First-principles data

InCuSTe(11-20) in R3m, film 8.4 angstroms in thickness; vdW-DF-cx (remark: doubtful: it includes the strain energy of another functional's geometry); surface energy: 0.40 J/m^2
Na2Ag3Cl5 in C2/m, (010) surface, 5.9 Å film; r2SCAN (remark: doubtful: it includes the strain energy of another functional's geometry); surface energy: 0.40 J/m^2
rock-salt AgCl(001) in Fm-3m, film 5.6 angstroms in thickness; PET-MAD-S 1.6+D3(BJ) (machine-learned potential); surface energy: 0.32 J/m^2
WHfC(11-20) in P3m1, film 7.7 angstroms in thickness; PBE (remark: doubtful: it includes the strain energy of another functional's geometry); surface energy: 2.94 J/m^2